Computed values

formula, space group, theory, shear modulus [GPa], Young's modulus (Y) [GPa]
Ca4Ni3O10, P21/c, r²SCAN, 58, 151